Calculated properties

[r2SCAN ΔSCF on r2SCAN+rVV10 geometries] dehydrated a-SiO2 surface carrying free OH groups (1.4 per nm²) alongside strained, exposed Si atoms, C atom (bonded to 2 C and Si) of intact adsorbed SiPh(OMe)3, coverage 0.69 per nm² (remark: its lab check passed, but had no case like this; one small patch, and a learned potential made the glass; the surface is metastable, as it has a lower form; at best metastable, as a reacted form is lower): C 1s core ionization energy (relative to the vacuum level of the surface with no adsorbate, calibrated using one experimental peak) = 290.47 eV